Task: estimate the r2SCAN+rVV10 result for BaSe(100) on BaSe3(001).
Answer: separation work 0.355 J/m², shortest film–substrate distance 2.59 angstrom and interface dipole Δ -1.01 eV

Task: estimate the r2SCAN+rVV10 result for In(101) on MoGe2(100).
Answer: separation work 1.92 J/m², shortest film–substrate distance 2.88 angstrom and contact potential difference Φ(In) − Φ(MoGe2) -0.986 eV

Task: estimate the r2SCAN+rVV10 result for P63/mmc Zr3Al3C5(0001) on Pnma SrZnO2(001) (remark: this method failed a lab check: work of separation).
Answer: separation work 2.74 J/m²

Q: What does r2SCAN+rVV10 give for Zn(0001) on Ta2C(0001)?
A: The separation work is 3.52 J/m², the shortest film–substrate distance is 2.62 angstrom and the contact potential difference Φ(Zn) − Φ(Ta2C) is -0.670 eV.